Calculated properties

Task: estimate the r²SCAN result for Sn at the Σ5 (310)[001] symmetric tilt grain boundary in bcc Mo (one solute atom per 0.78 nm²) (remark: this method missed its lab check).
Answer: minimum segregation energy over all sites, relative to a substitutional site in bulk Mo (negative if bound) -0.65 eV

Task: estimate the RPBE result for Co at the Mo/TiN coincidence phase boundary, (110) plane of Mo against the Ti-terminated (111) plane of TiN (solute coverage 1 atom per 0.98 nm², 14:13 coincidence cell, 0.8° rotation, TiN strained 0.2% and -2.7%) (remark: not checked against measurements; an idealized interface, with no sites tried inside the TiN).
Answer: minimum segregation energy over all sites, relative to a substitutional site in bulk Mo (negative if bound) -0.34 eV

Task: estimate the GGA-PBEsol result for Si solute at the CSL-matched Mo(110)‖Ti(0001) interface (1 solute per 1.05 nm², 15:14 surface unit cell match, twist angle 0.4°, Ti strain 1.4% and -0.6%) (remark: not checked against measurements; an idealized interface, with no sites tried inside the Ti; the partner has distorted).
Answer: minimum segregation energy over all sites, relative to a substitutional site in bulk Mo (negative if bound) -1.46 eV

Q: What does r²SCAN give for Ti at the coincidence interface of Mo(110) with O-terminated α-quartz SiO2(0001) (substituting for Mo 0.8 Å from the interface plane, one solute atom per 1.19 nm², matched at 17:6 surface cells, rotated by 4.7°, SiO2 strained by -0.9% and -4.3%) (remark: not checked against measurements; an idealized interface, with no sites tried inside the SiO2; the partner has distorted)?
A: The segregation energy ΔE$_{seg}$ from a bulk Mo substitutional site (negative if bound) is -0.87 eV.

Q: What does r²SCAN give for Nb at the Mo(110)/bcc Ta(110) coincidence interface (substituting on the most compressed Mo site, one solute atom per 0.63 nm², matched at 9:8 surface cells, rotated by 19.5°, Ta strained by 1.1% and 1.1%) (remark: not checked against measurements; an idealized interface, with no sites tried inside the Ta; an atom of the conductor has entered the other material)?
A: The segregation energy ΔE$_{seg}$ from a bulk Mo substitutional site (negative if bound) is 0.07 eV.